Computed values

- zinc on the silicon site near the interface of a-SiO2 on a-InGaZnO4, 0.8 Å into the amorphous SiO2 from interface 2, at a site bonded to 4 O: HSE06 (remark: one site in one model; includes a wider rearrangement of the stack; involves a charge at which the stack's own anions bond to each other; not converged with the cell's size; this method missed its lab check) (0/-2) charge transition level above the a-InGaZnO4 VBM 1.74 eV, E_c − E(0/-2), amorphous InGaZnO4 0.88 eV, (0/-2) charge transition level above the a-SiO2 VBM 2.85 eV, E_c − E(0/-2), amorphous SiO2 4.62 eV